DFT results

compound, system, method, remark, result
"TiO2(101) (anatase, clean surface)", "ordered monolayer of the phosphonic acid C2H7O3P (R-PO(OH)2 → RPO3H* + H*, R = ethyl, H* on a surface anion), areal density 2.58 nm⁻², 1-molecule supercell", rev-vdW-DF2, this kind of calculation missed its lab check, "monolayer thickness d between the uppermost atoms of the uncoated substrate and of the molecules, neglecting H 4.3 Å"
the gas-phase reaction Ni(dmap)2 → Ni(dmap) + dmap, dmap: 1-dimethylamino-2-propoxo, ωB97M-V//PBE0-D3(BJ), "not checked against measurements; unsure, as CCSD(T) disagrees; a ground state's spin is unsure", reaction enthalpy for bond cleavage at 298 K 438.6 kJ mol⁻¹; Gibbs free energy of reaction at 298 K and 1 bar 365 kJ mol⁻¹; Gibbs free energy of reaction at 500 K and 1 bar 314 kJ mol⁻¹; Gibbs free energy of reaction at 700 K and 1 bar 264 kJ mol⁻¹